According to r2SCAN+rVV10, triclinic Ge<sub>13</sub>Sb<sub>13</sub>Te<sub>32</sub> (P1, No. 1) has a formation energy from the elements of -0.04 eV atom⁻¹.
According to r2SCAN+rVV10 shifted to the HSE06 gap, TaOI2 (C2/m) has a refractive index in the long-wavelength limit of 2.55, an electronic part of the relative permittivity (ε<sub>el</sub>) of 6.52, a real part of the complex refractive index at 589 nm of 2.88, a long-wavelength refractive-index anisotropy of 0.365, a birefringence Δn at 589 nm of 0.577 and a direct absorption onset at α = 1 μm⁻¹ of 2.19 eV.